DFT-PBEsol gives ordered Zr₀.₇₅Hf₀.₂₅O₂ [Pmm2] a largest Hf–ligand distance in the first coordination shell of 2.062 Å. DFT-r2SCAN gives HfZrN [Pm] (+0.75% biaxial strain in the (001) plane) a largest Hf–ligand distance in the first coordination shell of 2.257 Å and an εzz (z normal to the (001) plane) of -2.164 %.